First-principles data

compound	space group	system	measured	functional	remark	surface energy [J/m²]
Al2O3	R-3	(11-20) surface, 7.2 Å film	Al2O3 (phase not stated): mean surface energy 0.905 J/m² (polycrystal)	SevenNet-0+D3(BJ) (machine-learned potential)	-	1.97
orthorhombic PdNiGe₂(100) slab	Pmn2₁, orthorhombic	7.1 Å film	-	r2SCAN meta-GGA	doubtful: it includes the strain energy of another functional's geometry	1.33
orthorhombic Ti₅CN₄(010) slab	Immm, orthorhombic	6.4 Å film	-	PET-OMat-S (machine-learned potential)	-	1.17
WMo	Cmmm	(010) surface, 8.9 Å film	-	DFT (PBEsol)	-	3.37
orthorhombic molybdenum diphosphide(010) slab	Cmc2₁, orthorhombic	16.7 Å film	-	DFT (PBEsol)	-	1.58
orthorhombic LaVN₂F₂(110) slab	Imma, orthorhombic	10.7 Å film	-	DFT (PBEsol)	-	0.60
monoclinic Rh₃Te₄(001) slab	C2/m, monoclinic	5.9 Å film	-	CHGNet 0.3.0 (machine-learned potential)	-	0.54
tetragonal TaNbN(100) slab	P4/nmm, tetragonal	4.7 Å film	-	MACE-MPA-0 (machine-learned potential)	-	2.12